DFT results

the reaction Rh(acac)3* → Rh(CH3C(O)CHC(CH2)O)(acac)2* + H* on Rh(111) precovered with 7.6 H per nm², 1.57 nm² cell, acac: acetylacetonate
functional: optB88-vdW//rev-vdW-DF2
remark: the same calculation in rev-vdW-DF2 missed its lab check on clean surfaces' barriers; any barrier to entering the layer is left out
transition-state energy referenced to the vapor-phase reactant: -1.63 eV

near-interfacial V_O in an amorphous HfO$_{2}$/InGaZnO$_{4}$ bilayer, both layers amorphous, 2.4 Å into the amorphous InGaZnO4 from interface 1, at a site bonded to 1 Ga + 2 In + 1 Zn
functional: TASK
remark: one site in one model; a metastable level in HSE06; the glass itself may hold the carrier; includes a wider rearrangement of the stack; the same calculation in HSE06 missed its lab check
(+1/0) charge transition level above the a-InGaZnO$_{4}$ VBM: 1.57 eV

NiSi (nickel silicide) (Pnma), MnP-type structure, axes b < a < c, in shear on (101) along [010], other stresses relaxed
functional: RPBE
remark: the same calculation in r2SCAN missed its lab check; not well converged with the k-mesh, so an early peak may not be real
ideal shear strength τ$_{max}$ (first peak of true stress vs. strain): 9.95 GPa

perovskite-type SrTiO$_{3}$ in which barium replaces 4 of the strontium atoms in 8 formula units, one quasi-random cell, (001) film clamped to the lattice of SrMoO3, space group Cc, pseudocubic axes a ≤ b
functional: r²SCAN+rVV10
remark: not checked against measurements; for one orientation of the dopants; the cell is polar, so this may be a frozen ferroelectric's response; omits the quantum motion that keeps real SrTiO3 non-polar; includes local shifts around the defects
polarization estimated from nominal ionic charges: 18.5 μC/cm2

Au monomer on the bare TiN(111) surface with Ti termination
functional: r²SCAN+rVV10
remark: this method missed its lab check on metal adatoms; the slab's magnetism may be an artefact
energy change on adsorbing an isolated atom on the surface (negative if bound): -4.537 eV

P_Se defect in a free-standing InSe monolayer
functional: r²SCAN+rVV10
remark: not checked against measurements
formation energy when neutral (from black P and solid Se): 2.01 eV

In + Pb system (two neutral atoms in free space), lowest electronic state found, relative to the separate atoms
functional: scalar-relativistic r²SCAN
remark: not checked against measurements; lacks spin-orbit coupling, which matters here
V(r = 1.2 Å): 145.6 eV
V(r = 1.3 Å): 94.23 eV
V(r = 1.4 Å): 61.09 eV
V(r = 1.5 Å): 39.69 eV
V(r = 1.6 Å): 25.74 eV
V(r = 1.8 Å): 10.47 eV

S substituting for Co at the coincidence interface between O-terminated α-quartz SiO$_{2}$(0001) and B20 CoSi(001), one solute atom per 1.54 nm², matched at 8:7 surface cells, rotated by 0°, SiO2 strained by 2.9% and 1.8%
functional: RPBE
remark: the same calculation in r2SCAN missed its lab check; an idealized interface, with no sites tried inside the SiO2; the partner has distorted; the host has moments that may be an artifact; the interface was relaxed in a higher electronic state; a lower, rearranged form isn't counted; the conductor would break within itself first; the fracture surfaces are metastable; the bare oxygen-rich face may have a lower form
Rice-Wang change in work of separation per solute atom, solute on the CoSi fracture surface (negative if embrittling): -1.48 eV

free-standing (101) slab of polar orthorhombic (Pca21) ZrO$_{2}$ with 4 cation layers, polar axis c, with 1 × (F⁻ added on the positive face and O replaced by F on the negative face) per 37 Å² cell
functional: one-shot HSE06 on r²SCAN+rVV10 orbitals and geometries
remark: this method missed its lab check; the k-mesh can miss a band edge
ionisation energy I from bulk E$_{v}$ at the surface with positive bound charge: 7.91 eV
depth of the bulk valence band maximum below the vacuum level of the negative polar face: 8.60 eV

bare W(110), reaction Mo(PhEt)2 → C16H19Mo* + H* (by C-H scission; Mo(PhEt)2 = bis(ethylbenzene)molybdenum) at a full inhibitor layer of pyridine (bound by pyridine → C5H4N* + ½ H2; 4.7 per nm²), 1.48 nm² cell
functional: r²SCAN+rVV10
remark: not checked against measurements; a structure isn't fully relaxed; the inhibitors move aside, over an unknown barrier
transition-state energy relative to the separated reactants: 1.32 eV
ΔE$_{TS}$ = E$_{TS}$(with inhibitor) − E$_{TS}$(without inhibitor), best site on each surface: 5.22 eV
adsorbed-product state energy with respect to the isolated reactants: 0.61 eV

gas-phase dissociation 1,3-C4H6 → CH2CHCHCH + H, parent molecule: 1,3-butadiene
functional: ωB97M-V//ωB97X-D3(BJ)
remark: not checked against measurements
BDE at 0 K: 4.76 eV

rutile-type TiO$_{2}$ with 2 substitutional Bi on the Ti sublattice and 1 vacancy on the O sublattice per 8-formula-unit cell, lowest arrangement found, stress-free, space group Cm, the ideal rutile cell's axes a ≤ b
functional: DFT-LDA
remark: the same calculation in r2SCAN+rVV10 missed its lab check; the cell is polar, so this may be a frozen ferroelectric's response; undoped rutile TiO2 comes out much too soft
soft-mode wavenumber along a: 233 cm⁻¹
frequency of the b-polarised soft phonon: 233 cm⁻¹
ω$_{soft}$ (E ∥ c): 132 cm⁻¹
Δε$_{soft}$/ε$_{ion}$ along a: 0.28
relative weight of the soft mode in the phonon part of the permittivity (E ∥ b): 0.28
Δε$_{soft}$/ε$_{ion}$ along c: 0.19

a-SiCN:H (21 at.% H, Si$_{46}$N$_{32}$C$_{26}$H$_{28}$), reaction Si-H + HF → Si-F + H2 of one molecule with one Si-H bond, at one 1.49 Å bond picked as typical, with the attacked Si bonded to H at 1.49, N at 1.81, C at 1.94 and C at 2.13 Å, and the leaving H to 1 Si
functional: r²SCAN+rVV10
remark: barely checked against measurements; the glass is a bond-switching model; this glass's gap and easiest reactions may be those of defects; probably about 0.2 eV too low, to judge by coupled cluster on molecules
E(TS) − E(free molecule) − E(empty glass): 0.95 eV
activation energy E$_{a}$ from the lowest-energy pre-reaction state at the bond: 2.01 eV

a-InGaZnO (In:Ga:Zn = 2:1:1), Ga atom (neighbours O at 1.83, 1.87 and 1.95 Å; H at 1.53 Å; nearest metal Zn at 2.78 Å; 1.53 Å from the defect) at an O vacancy holding one H (charge -1; as H on metal; the missing O was bonded to 1 Ga and 2 Zn; nearest metals Zn at 1.6 Å, Ga at 1.6 Å, Zn at 2.2 Å, Zn at 2.6 Å and In at 3.3 Å)
functional: HSE06 ΔSCF on r²SCAN geometries
remark: not checked against measurements; a learned potential made the glass; the structure isn't a minimum in HSE06; it may ionize in a larger cell; metals trap two of the electrons, and in HSE06 such forms are almost never as stable as charge +1; without the cell's charged background, about 0.2 eV higher per unit of positive charge
E$_{B}$(Ga 2p) − ⟨E$_{B}$(Ga 2p, defect-free film)⟩: 0.21 eV

reaction Mo(CH2CHCH2)Cp(CO)2* → Mo(CH2CHCH2)Cp(CO)* + CO* on Mo(110) precovered with 1.7 (Cp) per nm², 1.75 nm² cell
functional: optB88-vdW//rev-vdW-DF2
remark: the same calculation in rev-vdW-DF2 missed its lab check on clean surfaces' barriers
transition-state energy referenced to the vapor-phase reactant: -4.39 eV
transition-state energy relative to that on the clean surface, both referenced to the gas phase: 0.12 eV

gas-phase dissociative ionization e⁻ + pyrimidine → C4H3N2⁺ (SMILES [c]1cncnc1) + H + 2 e⁻
functional: ωB97M-V//ωB97X-D3(BJ)
0 K thermochemical threshold energy: 13.80 eV